Computed values

Calculations on Ag (110) (Fm3̄m) on Sr₃BiN (110) (Pm3̄m) with r2SCAN+rVV10 with HSE06 band edges (remark: this method failed a lab check: a barrier's change between two metals on one substrate) yield a Φ_Bn of 0.440 eV.